Q: What does r2SCAN+rVV10 give for a C atom (bonded to O and Ru; one of 3 alike) of intact adsorbed tricarbonyl(2,3-dimethylbutadiene)ruthenium on hydroxylated monoclinic HfO2(-111), with 2.3 terminal OH and 2.3 bridging OH per nm² (coverage 0.76 per nm²)?
A: The bond length C-O is 1.16 Å, the bond length C-Ru is 1.89 Å and the height above the adsorbate-free surface's top heavy atom is 1.6 Å.

Q: What does r2SCAN+rVV10 give for a C atom (in CO; bonded to O, and to Ru of the surface) of reacted COS (split into CO (on Ru) and S (on Al and Ru)) on clean (110) surface of RuAl (coverage 1.00 × 10¹⁴ cm⁻²) (remark: other products may be lower)?
A: The bond length C-O is 1.15 Å, the bond length C-Ru (to the surface) is 1.87 Å and the height above the adsorbate-free surface's top heavy atom is 2.0 Å.

Task: estimate the r2SCAN+rVV10 result for a C atom (in C4O4W; bonded to O and W; one of 4 alike) of the adsorbed product of the step W(CO)5* → W(CO)4* + CO* (earlier: W(CO)6 dissociates at its bond to CO) on bare Ir(111) (coverage 0.98 per nm²) (remark: the product may have lower forms).
Answer: bond length C-O 1.15 Å, bond length C-W 2.01 Å and height above the adsorbate-free surface's top heavy atom 3.8 Å

Task: estimate the r2SCAN+rVV10 result for a C atom (in C9H10O3Ru; bonded to O, and to 3 Ru of the surface) of reacted tricarbonyl(2,3-dimethylbutadiene)ruthenium (split into C8H10O2Ru (on Ru) and CO (on Ru)) on pristine ruthenium (0001) substrate (coverage 0.99 × 10¹⁴ cm⁻²) (remark: other products may be lower).
Answer: bond length C-O 1.24 Å, shortest bond length C-Ru (to the surface) 2.04 Å, longest bond length C-Ru (to the surface) 2.08 Å and height above the adsorbate-free surface's top heavy atom 1.3 Å

Task: estimate the HSE06 at r2SCAN's lattice result for C on O's site next to Sn on Ga's site in beta-Ga2O3 (space group C2/m) (charge +1, at a 3-fold site of O and a 6-fold site of Ga, Cs symmetry).
Answer: bond length C-O (at the defect) 1.546 Å

Task: estimate the DFT (r2SCAN) result for Al on Si's site next to C on Si's site in alpha-quartz SiO2 (space group P3221) (charge 0, C1 symmetry).
Answer: bond length C-O (the shortest at the defect) 1.242 Å and net spin moment 1 μB

Task: estimate the r2SCAN+rVV10 result for a C atom (bonded to O and Mo; one of 3 alike) of intact adsorbed Mo(CO)6 on bare Mo(110) (coverage 0.89 per nm²) (remark: partly dissociated, with a bond stretched by over 18%).
Answer: bond length C-O 1.14 Å, bond length C-Mo 2.00 Å and height above the adsorbate-free surface's top heavy atom 3.6 Å

Q: What does r2SCAN+rVV10 give for a C atom (in CO; bonded to O, and to 3 Rh of the surface; one of 2 alike) of reacted Mo(CO)6 (split into C4MoO4 (on Rh) and 2 × CO (on Rh)) on pristine rhodium (111) substrate (coverage 1.01 × 10¹⁴ cm⁻²) (remark: other products may be lower)?
A: The bond length C-O is 1.18 Å, the shortest bond length C-Rh (to the surface) is 2.04 Å, the longest bond length C-Rh (to the surface) is 2.09 Å and the height above the adsorbate-free surface's top heavy atom is 1.4 Å.

Q: What does r2SCAN+rVV10 give for a C atom (bonded to O and Cr, and to Si of the surface) of intact adsorbed Cr(CO)6 on clean Si(100)-p(2×2) surface with asymmetric dimers (coverage 0.85 × 10¹⁴ cm⁻²)?
A: The bond length C-O is 1.31 Å, the bond length C-Cr is 2.01 Å, the bond length C-Si (to the surface) is 1.96 Å and the height above the adsorbate-free surface's top heavy atom is 1.3 Å.

Q: What does r2SCAN+rVV10 give for a C atom (bonded to O and W, and to 2 Si and Co of the surface) of intact adsorbed W(CO)6 on adsorbate-free CoSi$_2$(111) cut to expose an intact Si-Co-Si sandwich layer (coverage 0.91 × 10¹⁴ cm⁻²) (remark: partly dissociated, with a bond stretched by over 18%; at best metastable, as a reacted form is lower)?
A: The bond length C-O is 1.39 Å, the bond length C-W is 2.52 Å, the shortest bond length C-Si (to the surface) is 1.97 Å, the longest bond length C-Si (to the surface) is 2.17 Å, the bond length C-Co (to the surface) is 2.01 Å and the height above the adsorbate-free surface's top heavy atom is 0.8 Å.

Task: estimate the r2SCAN+rVV10 result for a C atom (in CO; bonded to O, and to Si and Ge of the surface) of reacted CO (inserted into a surface Ge-Si bond) on Si0.5Ge0.5(100)-(2×1), with one H on each dimer atom (coverage 0.82 per nm²) (remark: one random arrangement of the alloy; other products may be lower).
Answer: bond length C-O 1.20 Å, bond length C-Si (to the surface) 1.95 Å, bond length C-Ge (to the surface) 2.06 Å and height above the adsorbate-free surface's top heavy atom 1.1 Å

Q: What does r2SCAN+rVV10 give for a C atom (bonded to O and W, and to Ti of the surface) of intact adsorbed W(CO)6 on clean (100) surface of TiN (coverage 0.86 × 10¹⁴ cm⁻²)?
A: The bond length C-O is 1.24 Å, the bond length C-W is 2.23 Å, the bond length C-Ti (to the surface) is 2.13 Å and the height above the adsorbate-free surface's top heavy atom is 1.9 Å.

Q: What does r2SCAN+rVV10 give for a C atom (in C5HF6O2; bonded to O and 2 C; one of 2 alike) of reacted hexafluoroacetylacetone (enol) (split into C5HF6O2 (on Zr) and H (on O)) on hydroxylated monoclinic ZrO$_2$ ($\bar{1}$11) facet with 4.5 μ-OH groups per nm² (coverage 0.75 × 10¹⁴ cm⁻²) (remark: other products may be lower)?
A: The bond length C-O is 1.24 Å, the shortest bond length C-C is 1.42 Å, the longest bond length C-C is 1.55 Å and the height above the adsorbate-free surface's top heavy atom is 1.6 Å.

Q: What does r2SCAN+rVV10 give for a C atom (in C4FeO4; bonded to O and Fe; one of 2 alike) of reacted Fe(CO)5 (split into C4FeO4 (on Cu) and CO (on Cu)) on bare Cu(111) (coverage 1.14 per nm²) (remark: other products may be lower)?
A: The bond length C-O is 1.15 Å, the bond length C-Fe is 1.76 Å and the height above the adsorbate-free surface's top heavy atom is 2.7 Å.

Task: estimate the r2SCAN+rVV10 result for a C atom (bonded to O and 2 C, and to Si of the surface) of intact adsorbed acetone on bare C54-TiSi2(001) (coverage 0.64 per nm²) (remark: the thin slab distorts; the surface is metastable, as it has a lower form).
Answer: bond length C-O 1.47 Å, bond length C-C 1.52 Å, bond length C-Si (to the surface) 2.00 Å and height above the adsorbate-free surface's top heavy atom 1.9 Å